DFT results

compound & space group & case & functional & volume per atom [Å³/atom] \\
\hline
ZnSiN$_2$ (zinc silicon nitride) & P3m1, No. 156 & -0.8% strain applied along the [1$\bar{1}$00] axis & GGA-PBEsol & 10.4 \\
ordered Sn$_{0.25}$Ge$_{0.75}$ & R3m, No. 160 & -2% strain applied along the [0001] axis & GFN1-xTB (tight binding) & 26.0 \\